MnAl intermetallic (space group Pm-3m), +1% (111) biaxial strain by r2SCAN+SOC → magnetization M 1.67 Bohr magnetons per atom